Simulation summary

## (001) SrZn surface (space group Pnma), 6.2 Å slab
optB88-vdW results
calculated E_g: 0.00 eV